Calculated properties

HSE06 predicts that the (001) surface of Au2Ag3 (C2/m) (4.5 Å film) has a density of states within about 0.2 eV of the Fermi level of 0.193 states/eV per atom.

PBEsol predicts that orthorhombic LaFe₂PN(100) surface (Cmcm, No. 63) (7.5 Å thick layer) has a density of states within about 0.2 eV of the Fermi level of 0.912 states/eV per atom.

HSE06 gives tetragonal MgPt₅Pd₂ (I4/mmm, No. 139) a density of states within about 0.2 eV of the Fermi level of 0.683 states/eV per atom.

HSE12s gives a (11-20) film of LaFe₂Si (about 8 Å thick, orientation given in the ordered crystal's axes, with nickel in place of the outermost iron) a density of states within about 0.2 eV of the Fermi level of 0.481 states/eV per atom, a spin polarisation near the Fermi level of -8.95 % and a largest spin moment on one atom of 2.922 μB.

HSE06 predicts that tetragonal MgTiAu₄(110) surface (P4/mmm, No. 123) (9.6 Å thick layer) has a density of states within about 0.2 eV of the Fermi level of 0.455 states/eV per atom.

rMS-RPBEl predicts that hexagonal La₃CrAl₃Ge₂(101̄0) surface (P6̄2m, No. 189) (18.6 Å thick layer) has a density of states within about 0.2 eV of the Fermi level of 0.364 states/eV per atom, a spin polarisation near the Fermi level of -13.14 % and a largest spin moment on one atom of 3.421 μB.

HSE06 predicts that rhombohedral Sc₄S(101̄1) surface (R3̄m, No. 166) (8.8 Å thick layer) (remark: doubtful: the cells may differ in a second way, such as a distortion that only some of them made, so their differences needn't come from the stated change) has a density of states within about 0.2 eV of the Fermi level of 0.828 states/eV per atom.

PBEsol predicts that tetragonal TiW₂(110) surface (I4/mmm, No. 139) (11.1 Å thick layer) has a density of states within about 0.2 eV of the Fermi level of 0.937 states/eV per atom.

HSE06 predicts that the (110) surface of TiMo8 (I4/mmm) (13.3 Å film) (remark: doubtful) has a density of states within about 0.2 eV of the Fermi level of 0.543 states/eV per atom.

HSE06 predicts that tetragonal Nb₈Ir(110) surface (I4/mmm, No. 139) (13.7 Å thick layer) has a density of states within about 0.2 eV of the Fermi level of 0.716 states/eV per atom.

mTASK gives the (101) surface of CaAg4Zn2 (I4/mmm) (12.5 Å film) a density of states within about 0.2 eV of the Fermi level of 0.256 states/eV per atom.

r2SCAN gives the (100) surface of LaCoBN (P4/nmm) (9.2 Å film) a density of states within about 0.2 eV of the Fermi level of 0.280 states/eV per atom.

LDA gives tetragonal HfAg (P4/nmm, No. 129) a density of states within about 0.2 eV of the Fermi level of 0.536 states/eV per atom and a mean Fermi velocity of 4.914 10⁵ m/s.

HISS predicts that tetragonal Y₂InSn₂(100) surface (P4/mbm, No. 127) (15.4 Å thick layer) (remark: doubtful) has a density of states within about 0.2 eV of the Fermi level of 0.305 states/eV per atom.

r2SCAN predicts that cubic HfIrCuAl(110) surface (F4̄3m, No. 216) (4.4 Å thick layer) has a density of states within about 0.2 eV of the Fermi level of 0.924 states/eV per atom.

PBEsol gives tetragonal Sc₅ZrAu₄(110) surface (P4/mmm, No. 123) (9.3 Å thick layer) a density of states within about 0.2 eV of the Fermi level of 1.007 states/eV per atom.

vdW-DF-C09 gives a sheet of monoclinic TaSnSe₄ (C2/m, No. 12) (2-layer) a density of states within about 0.2 eV of the Fermi level of 0.423 states/eV per atom.

HSE06 gives trigonal Mo₂CrRuN₄ (P3̄m1, No. 164) a density of states within about 0.2 eV of the Fermi level of 0.512 states/eV per atom.

vdW-DF3-opt1 gives the (001) surface of Rh5NiIn6 (P2/m) (13.7 Å film) a density of states within about 0.2 eV of the Fermi level of 0.439 states/eV per atom.

r2SCAN gives the (110) surface of In5AlAs3Sb3 (Amm2) (8.2 Å film) a density of states within about 0.2 eV of the Fermi level of 0.263 states/eV per atom.

HSE06 predicts that a (001) film of Rh4Pd (about 14 Å thick ({110} on the underlying cubic axes), with Pt for the outermost Rh) has a density of states within about 0.2 eV of the Fermi level of 0.999 states/eV per atom.

HSE06 gives a (0001) film of Ni₂Sn₃ (film thickness ~11 Å) a density of states within about 0.2 eV of the Fermi level of 0.457 states/eV per atom.

PBEsol gives cubic IrIn₂(110) surface (Fm3̄m, No. 225) (4.5 Å thick layer) a density of states within about 0.2 eV of the Fermi level of 0.599 states/eV per atom.

r2SCAN gives rhombohedral Zr₃C (R3̄m, No. 166) a density of states within about 0.2 eV of the Fermi level of 0.970 states/eV per atom and a mean Fermi velocity of 2.776 10⁵ m/s.

r²SCAN+D3(BJ) predicts that monoclinic Ca₆O₅F(010) surface (C2/m, No. 12) (10.1 Å thick layer) has a density of states within about 0.2 eV of the Fermi level of 0.180 states/eV per atom.

r2SCAN predicts that tetragonal ZrAg₅(110) surface (P4/mmm, No. 123) (6.2 Å thick layer) has a density of states within about 0.2 eV of the Fermi level of 0.482 states/eV per atom.

r2SCAN gives a (001) film of CaGaAl2 (about 11 Å thick (on the ordered crystal's own axes), with In for the outermost Al) (remark: doubtful) a density of states within about 0.2 eV of the Fermi level of 0.418 states/eV per atom.

r2SCAN predicts that the (010) surface of BaPd2Al (Pmmn) (10.4 Å film) has a density of states within about 0.2 eV of the Fermi level of 0.495 states/eV per atom.

rev-vdW-DF2 gives cubic Cs₂TaBr₆(110) surface (Fm3̄m, No. 225) (15.1 Å thick layer) a density of states within about 0.2 eV of the Fermi level of 1.234 states/eV per atom.

PBEsol gives monoclinic Au₈Al(100) surface (C2/m, No. 12) (13.2 Å thick layer) a density of states within about 0.2 eV of the Fermi level of 0.309 states/eV per atom.

rev-vdW-DF2 predicts that a (100) film of Sc₂PdSi₂ (about 13 Å thick, orientation given in the ordered crystal's axes, with lutetium in place of the outermost scandium) has a density of states within about 0.2 eV of the Fermi level of 0.602 states/eV per atom.

PBEsol predicts that orthorhombic CoPt₂Cu₄(010) surface (Immm, No. 71) (5.4 Å thick layer) has a density of states within about 0.2 eV of the Fermi level of 0.981 states/eV per atom, a spin polarisation near the Fermi level of -55.45 % and a largest spin moment on one atom of 2.000 μB.